Calculated properties

Task: estimate the r2SCAN+D4 result for SiS2OF6 (P1, #1).
Answer: effective electron mass m_n* in the direction of lowest mass 2.73 m_0, electron effective mass for density of states calculations 8.17 m_0, splitting between the lowest and next conduction bands at the conduction band minimum 0.80 eV, closest approach in energy of the next band to the lowest conduction band in the vicinity of the CBM 0.69 eV, effective hole mass m_h* along the direction of smallest mass 5.17 m_0 and hole DOS mass 10.18 m_0

Q: What does DFT (r2SCAN) give for NaBi(BO3)2 (R-3, #148)?
A: The effective electron mass m_n* in the direction of lowest mass is 0.85 m_0, the heaviest principal electron mass is 8.18 m_0, the electron effective mass for density of states calculations is 1.57 m_0, the energy separation between the CBM and the opposite-spin conduction band edge is 0.00 eV, the effective hole mass m_h* along the direction of smallest mass is 3.38 m_0 and the hole DOS mass is 23.80 m_0.

Q: What does DFT (r2SCAN) give for LiGaS2 (I-42d, #122)?
A: The effective electron mass m_n* in the direction of lowest mass is 0.41 m_0, the heaviest principal electron mass is 0.43 m_0, the electron effective mass for density of states calculations is 0.39 m_0, the splitting between the lowest and next conduction bands at the conduction band minimum is 0.35 eV, the closest approach in energy of the next band to the lowest conduction band in the vicinity of the CBM is 0.33 eV and the effective hole mass m_h* along the direction of smallest mass is 0.80 m_0.